Calculated properties

Crystal, Symmetry, System, Functional, Remark, Surface energy [J/m²]
CuGaSi2As4, "I-4, No. 82", (101) slab, r2SCAN, -, 0.88
K3Cu5Se5, "C2221, No. 20", (001) slab, r2SCAN+rVV10, -, 0.36
V2SiO4, Fd-3m, (310) surface, r2SCAN+U, -, 1.99
La3InPo6, "Cmc21, No. 36", (131) slab, r2SCAN, -, 0.39
ThCu5Sn, "Pnma, No. 62", (011) slab, r2SCAN+rVV10, -, 1.66
Cu2SCl, "P-4m2, No. 115", (102) slab, r2SCAN, -, 0.37
KSrNi2H6, "Fm-3m, No. 225", (221) slab, r2SCAN, perhaps lowered by a distortion, 0.65
Na2Cd3SnO6, Fddd, (102) surface, r2SCAN, -, 0.82
TiSe7, "P21/m, No. 11", (001) slab, r2SCAN+D4, -, 0.17
Fe3Pd, "Fm-3m, No. 225", (111) slab, r2SCAN, -, 2.22
W2ReC3, "P-6m2, No. 187", (20-21) slab, r2SCAN, -, 3.56
MgTe, "P63/mmc, No. 194", (10-13) slab, r2SCAN+rVV10, -, 0.57
ScAlTeO6, P321, (11-20) surface, r2SCAN, -, 1.41
Nb5TcNi2B6, "Amm2, No. 38", "(113) slab, no spin", r2SCAN, -, 3.11
LiTiWCo2As3, P3m1, "(0001) surface, no spin", r2SCAN, -, 0.46
SnSe, "P63mc, No. 186", (0001) slab, r2SCAN, -, 0.03
YCuZn4, "P-6m2, No. 187", (21-30) slab, PBEsol, -, 1.48
CaGd2ThAs4, "P2/m, No. 10", (111) slab, r2SCAN+rVV10, -, 0.83
alpha-NaVO3, -, (20-1) slab, r2SCAN+rVV10, -, 0.59
Ti2CTe2, "R-3m, No. 166", (0001) slab, r2SCAN+rVV10, -, 0.19
Nb4Fe5Sb4, "P-43m, No. 215", (111) slab, r2SCAN, -, 1.67
ZrNb7, Im-3m, (310) surface, r2SCAN, -, 2.21
CdIn2PbP4, "I-4, No. 82", (101) slab, r2SCAN+rVV10, -, 0.79
Rb2Sn2O3, "P42/nnm, No. 134", (100) slab, r2SCAN, -, 0.48